Calculated properties

r2SCAN ΔSCF on HSE06 geometries run on Si(001)/SiO2/Hf0.5Zr0.5O2 stack, O atom (bonded to 3 Si at 1.75 to 1.86 Å; 4.3 Å from the defect's centre; 0.1 Å into the amorphous SiO2 from the Si/SiO2 interface at the channel's lower face) at an O vacancy (charge +2; 1.7 Å into the amorphous SiO2 from the SiO2/Hf0.5Zr0.5O2 interface nearest the channel's lower face) in a stack (remark: atoms' shifts narrowly missed their lab check; one small model of the interface) finished: O 1s core-electron binding energy (CEBE) minus its mean inside the amorphous SiO2 on the channel's top face without the defect = 1.17 eV
r²SCAN run on lithium fluoride LiF (Fm-3m, #225), pure shear stress on the (111) plane in the [11-2] direction (remark: past the first instability in r2SCAN) finished: minimum eigenvalue of the acoustic tensor at 21% shear strain = 12.7 GPa, minimum eigenvalue of the acoustic tensor at 35% shear strain = -5.7 GPa
HSE06-D3(BJ)//r2SCAN+rVV10 run on HfO2(-111) (monoclinic, fluorinated surface, 18.3 F/nm²), reaction Hf* + F* + Hacnac(g) → Hf(acnac)* + HF(g) (acnac = 4-iminopent-2-en-2-olate) at a top Hf atom (originally bonded to 6 F; already out on the surface, 6.3 Å from its lattice site), rebuilt surface structure, A_cell = 1.31 nm² (remark: not checked against measurements; the surface has many rebuilt forms, and lower ones may exist; the surface is metastable, as it has a lower form) finished: energy change on ligand uptake = -0.81 eV
rev-vdW-DF2 run on decomposition of SiI3CH3* to SiI2CH3* and I* on the Sc/Si-terminated (010) surface of ScSi indexed with c < a < b (remark: it probably has a faster way to split; an earlier saddle may be higher; a reactant or product has no intact minimum) finished: stretched Si-I bond length in the TS geometry (bond breaking) = 3.85 Å, modulus of the imaginary harmonic frequency of the transition structure on a rigid slab = 21 cm⁻¹, total net Bader charge of the adsorbed species in the TS geometry = -1.46 e
r2SCAN ΔSCF run on TaN(001)/monoclinic HfO2(001)/TaN(001), O atom (bonded to 2 Hf at 1.90 to 1.95 Å with an angle of 140°; 2.5 Å from the defect's centre; 2.7 Å into the monoclinic HfO2(001) from the electrode's outer plane) at an O vacancy (1.9 Å into the monoclinic HfO2(001) from the electrode's outer plane) in a stack (remark: atoms' shifts narrowly missed their lab check; one small model of the interface; the stack has a lower, rebuilt form; atoms move off their sites; the oxide's binding energies are probably too high) finished: O 1s XPS peak position in binding energy (EF = 0, calibrated to one measured peak) = 530.57 eV
DD-PBE0 on HSE06 geometries run on corundum (Al2O3), rhenium on the aluminum site, charge +2, spin 1, about C1 symmetry, nucleus: Re with 6 O at 1.88 to 2.00 Å, part of the defect and with the most spin (remark: transition-metal guests' couplings missed their lab check; the orbital term is left out, and may be large) finished: anisotropic ¹⁸⁷Re hyperfine constant b (A∥ = a + 2b) = 114 MHz
r2SCAN+rVV10 run on amorphous Y2O3, reaction Y-O + NH3 → Y-NH2 + H-O of one molecule with one Y-O bond, at one 2.19 Å bond picked for a low transition state, with the attacked Y bonded to 6 O, and the leaving O to 3 Y at angles of 113° and 124° to the bond, in the product (remark: a learned potential made the glass; other bonds change too; the attacked bond doesn't fully break) finished: internuclear distance r between the attacked yttrium and the leaving oxygen = 2.37 Å, d(Y–N) between the attacked atom and the N from the molecule = 2.48 Å, distance between the N of the molecule and the transferred H = 2.74 Å, r(leaving O···transferred H) = 0.98 Å
HISS run on C (Fd-3m, #227), boron in an interstitial position, net magnetization 0 μB (q = +1), 1 μB (q = 0), metastable geometry for q = +1 (remark: this method missed its lab check) finished: E(+/0) - E_VBM = 1.33 eV, E_CBM - E(+/0) = 4.69 eV
RPBE + transition-state theory with a kT/h prefactor run on O vacancy near the interface of amorphous SiO2 on one-layer MoS2, 8.0 Å into the amorphous SiO2 from interface 1, total charge 0, reaction: Si-Si + H2O → Si-OH + H-Si (remark: one path at one site in one model; may include a change elsewhere in the stack; not checked against measurements) finished: common logarithm of the forward rate coefficient in s⁻¹, with zero-point correction, at 125 °C = 7.6, common logarithm of the forward rate coefficient in s⁻¹, with zero-point correction, at 400 °C = 10.0, log10 k_−1 (k_−1 in s⁻¹, reverse step, ZPE-corrected) at 125 °C = -23.1, log10 k_−1 (k_−1 in s⁻¹, reverse step, ZPE-corrected) at 400 °C = -8.1
LC-ωPBE-D3(BJ)/SMD//B3LYP-D4 run on aqueous cleavage of the Ge-O bond of Ge(GeH3)3-OGeH3 (a cluster model of germanium's native oxide) by H2O2 (keeping its O-O bond), 1 M etchant, 3 more waters treated explicitly, associative channel, distinct from the lowest-lying path found (remark: this method missed its lab check; rough, as a constrained structure stands in for a saddle) finished: Gibbs energy of activation at 25 °C taken as the largest increase from the reactants or any preceding minimum = 112.5 kJ mol⁻¹
r²SCAN run on Ga-Zn-O in the amorphous phase (Ga:Zn at. ratio 2:1), Zn atom (bonded to 4 O; 3.95 Å from the defect) at interstitial H (charge -1; as H on metal; nearest metals Ga at 1.6 Å, Zn at 2.1 Å, Ga at 2.3 Å, Ga at 2.9 Å and Ga at 3.1 Å) (remark: not checked against measurements; a learned potential made the glass; usually not the lowest form at this charge; includes a lasting rearrangement of the glass; without the cell's charged background, about 0.2 eV higher per unit of positive charge; with the core hole its sign may differ) finished: Zn 1s BE shift (initial state only) vs. mean Zn BE of the defect-free film = 0.26 eV, ΔEB(Zn 1s, initial state) with respect to the same site in the defect-free cell = 0.31 eV
DD-r2SCAN run on β-Ga2O3 (C2/m), F on O's site next to a vacancy of Ga, on the Ga site with 4 O neighbours at a mean 1.84 Å and the O site with 3 Ga neighbours at a mean 1.91 Å, net spin 1 μB at charge -1 and 0 μB at charge -2, in a metastable form at charge -1 finished: E(-/2-) - E_VBM = 2.34 eV, E_CBM - E(-/2-) = 3.20 eV
r2SCAN on HSE06 geometries run on monoclinic ZrO2 (P21/c), Cl on O's site next to Ta on Zr's site, charge 0, spin 1, on the O site with 3 Zr at a mean 2.09 Å, about C1 symmetry, nucleus: O with 3 Zr at 2.15 to 2.21 Å and 1 Ta at 2.16 Å, 2.16 Å from the atom with the most spin (remark: in a test radical the isotropic part was over 25% off the all-electron value) finished: ¹⁷O A_iso = -3.70 MHz, uniaxial hyperfine constant b of the oxygen-17 nucleus (A∥ = a + 2b) = 2.22 MHz
r2SCAN-D4//ωB97X-D3(BJ) run on vapor-phase conversion of GaHF2 and SiH4 into GaH2F and SiH3F by exchange of ligands (remark: not checked against measurements) finished: activation enthalpy at 298 K relative to the separated reactants on the singlet surface = 11.6 kJ mol⁻¹
r²SCAN run on Ga vacancy near the interface of an Al2SiO5 layer on a GaN(0001) substrate, 3.5 Å deep in GaN, interface 1, Ga-face (0001) GaN/Al2SiO5 (remark: one site in one model; the same calculation in HSE06 missed its lab check) finished: ε(-2/-3) − E_VBM, GaN = 1.93 eV
PBE0-D3(BJ)//ωB97X-D3(BJ) run on homogeneous gas-phase protolytic reaction between GeH(NH2)3 and NH3 producing Ge(NH2)4 and H2 finished: enthalpy of reaction at 298 K = -14.2 kJ mol⁻¹